{"formula": "orthorhombic Ta2Au", "sg": "Fmmm", "xc": "DFT (LDA)", "density of states within about 0.2 eV of the Fermi level [states/eV per atom]": 0.617, "mean Fermi velocity [10⁵ m/s]": 5.112}
{"formula": "cubic TiCoCuGa", "sg": "F-43m", "case": "at 4 GPa", "xc": "rMS-RPBEl", "density of states within about 0.2 eV of the Fermi level [states/eV per atom]": 0.866, "mean Fermi velocity [10⁵ m/s]": 2.565}
{"formula": "tetragonal Rh2Cu3", "sg": "I4/mmm", "case": "at 4 GPa", "xc": "DFT (r2SCAN)", "density of states within about 0.2 eV of the Fermi level [states/eV per atom]": 0.851, "spin polarisation near the Fermi level [%]": -44.08, "largest spin moment on one atom [μB]": 0.741}
{"formula": "orthorhombic Sc3Se", "sg": "Cmcm", "xc": "rMS-RPBEl", "density of states within about 0.2 eV of the Fermi level [states/eV per atom]": 0.987}